Calculated properties

1. Cr3N2 (I4/mmm), no spin: r2SCAN+rVV10 theoretical band gap Eg 0.0 eV
2. monolayer PtTe2 on 1T-TaSe2: r2SCAN+rVV10 with HSE06 band edges (remark: this method failed a lab check: a barrier's change between two contacts, against spectra) Schottky barrier Φn 0.754 eV, Schottky barrier Φp -0.103 eV
3. trigonal Ta2C(01-11) on cubic GaP(110): r2SCAN+rVV10 shortest distance across the interface 2.18 angstrom, interface dipole Δ 0.264 eV
4. cubic LaNi2(100) on cubic Ar(100): r2SCAN+rVV10 (remark: this method failed a lab check: work of separation) work of separation W_sep 0.136 J m⁻²
5. trigonal MgI2(0001)/monoclinic Te2O5(10-1) heterostructure, lattice match 2: r2SCAN+rVV10 with HSE06 band edges barrier height for holes going from the film to the substrate 1.64 eV, barrier height for electrons going from the substrate to the film 2.44 eV
6. cubic CdTe(110) on paraelectric BaAl2O4(0001): r2SCAN+rVV10 work of separation W_sep 0.574 J m⁻², shortest distance across the interface 2.34 angstrom, interface dipole Δ 0.671 eV
7. YHfZr7Al3 (#38): r2SCAN meta-GGA K0 94 GPa
8. Lu/InAs(110) stack: r2SCAN meta-GGA interface energy -3.87 J m⁻²
9. Fm-3m CdF2(111) on C2/c Bi2Ti4O11(20-1): r2SCAN+rVV10 work of separation W_sep 0.550 J m⁻², shortest distance across the interface 2.16 angstrom, interface dipole Δ 0.216 eV
10. Pt(111) coating on HfO2(001) (baddeleyite type): r2SCAN+rVV10 with HSE06 band edges Schottky barrier Φn 2.38 eV [observed: Pt on HfO2: Schottky barrier for electrons = 3.3 eV (film, from band gap minus valence band offset, XPS)]
11. Fm-3m NaCl(100) on P4/nmm LaOF(100), fit 2: r2SCAN+rVV10 work of separation W_sep 0.702 J m⁻², shortest distance across the interface 2.38 angstrom, interface dipole Δ 1.17 eV
12. tetragonal Mo5Ge3(101) on tetragonal ZnF2(101): r2SCAN+rVV10 (remark: this method failed a lab check: work of separation) work of separation W_sep 1.10 J m⁻²